Within r2SCAN molecular dynamics, the recoil ejection of TiCl from the surface of initially bare TiN(100), then modified (added Cl: 8.4 per nm²) (kick along the outward normal to the group TiCl as a whole, which has 5 Ti-N bonds to the surface and whose Ti lies 2.21 Å below the highest atom, 0.71 nm² cell at 0 K, one trajectory after a recoil of 10.87 eV) is found to have a Δz(TiCl, t = 10.25 fs) of 0.510 Å, a Δz(TiCl, t = 21.51 fs) of 1.03 Å, a Δz(TiCl, t = 33.32 fs) of 1.54 Å, a Δz(TiCl, t = 46.19 fs) of 2.04 Å, a Δz(TiCl, t = 60.48 fs) of 2.56 Å and a Δz(TiCl, t = 74.55 fs) of 3.07 Å.